Compound & Space group & Theory & Result \\
\hline
Au$_2$In$_2$Sr & P4/nmm, #129 & r2SCAN meta-GGA & unscreened plasma energy of free electrons 5.10 eV; least unscreened plasma energy over polarisations 3.81 eV; lowest plasmon 9.36 eV; plasmonic quality −ε1/ε2 at 633 nm 0.98; sunlight absorbed by an opaque piece 30 %; daylight through a 10 nm film 31 % \\
AuGe$_2$La & Cmcm, #63 & r2SCAN meta-GGA & unscreened plasma energy of free electrons 3.54 eV; least unscreened plasma energy over polarisations 2.73 eV; lowest plasmon 13.00 eV; plasmonic quality −ε1/ε2 at 633 nm 0.09; sunlight absorbed by an opaque piece 40 %; daylight through a 10 nm film 25 % \\
Al$_2$SmZn$_2$ & I4/mmm, #139 & r2SCAN meta-GGA & unscreened plasma energy of free electrons 4.89 eV; least unscreened plasma energy over polarisations 3.79 eV; lowest plasmon 13.87 eV; sunlight absorbed by an opaque piece 40 %; daylight through a 10 nm film 19 %; width of hyperbolic range 0.00 eV \\
Ga$_4$MgY & P$\bar{6}$m2, #187 & r2SCAN meta-GGA & unscreened plasma energy of free electrons 4.79 eV; least unscreened plasma energy over polarisations 2.49 eV; lowest plasmon 14.01 eV; plasmonic quality −ε1/ε2 at 633 nm 0.34; sunlight absorbed by an opaque piece 31 %; daylight through a 10 nm film 14 % \\
Mg$_4$NiSr & Pmma, #51 & r2SCAN meta-GGA & unscreened plasma energy of free electrons 4.34 eV; least unscreened plasma energy over polarisations 3.51 eV; lowest plasmon 10.02 eV; plasmonic quality −ε1/ε2 at 633 nm 0.54; sunlight absorbed by an opaque piece 29 %; daylight through a 10 nm film 26 % \\
HfTi5N6 & C2/m & r2SCAN meta-GGA & unscreened plasma energy of free electrons 6.63 eV; least unscreened plasma energy over polarisations 6.26 eV; lowest plasmon 2.77 eV; width of clear window above plasmon 0.00 eV; plasmonic quality −ε1/ε2 at 633 nm 4.0; sunlight absorbed by an opaque piece 23 % \\
Al$_2$Pt$_9$Zn & P4/mmm, #123 & r2SCAN meta-GGA & unscreened plasma energy of free electrons 5.35 eV; least unscreened plasma energy over polarisations 5.10 eV; lowest plasmon 21.33 eV; sunlight absorbed by an opaque piece 38 %; daylight through a 10 nm film 11 %; width of hyperbolic range 0.00 eV \\
Al$_3$La$_9$O$_2$ & P$\bar{3}$m1, #164 & r2SCAN meta-GGA & unscreened plasma energy of free electrons 2.90 eV; least unscreened plasma energy over polarisations 2.78 eV; lowest plasmon 9.42 eV; plasmonic quality −ε1/ε2 at 633 nm 0.46; sunlight absorbed by an opaque piece 40 %; daylight through a 10 nm film 25 % \\